Computed values

AuNiGa$_2$ (P3m1) was studied in PET-OMat-S (machine-learned potential), where its lowest optical phonon frequency at Γ (imaginary shown as negative) equals 39.29 cm-1.
Sc2Cu2GeSiSb2 (P-4m2) was studied in PET-OMat-S (machine-learned potential) (remark: without LO-TO splitting), where its ω$_{max}$(Γ) equals 245 cm-1.
BaMoSe$_4$ (I4$_1$/a) was studied in DFT-HSE06, where its ρ equals 4.682 g/cc, its average nearest-neighbor distance equals 2.477 angstrom, its unit-cell edge length a equals 6.701 angstrom, its lattice parameter c equals 17.35 angstrom and its Se-site bond distance averaged over the first neighbor shell equals 2.301 angstrom.
Within DFT-PBEsol, L12 Ni$_3$Au is found to have a bulk modulus K of 210 GPa.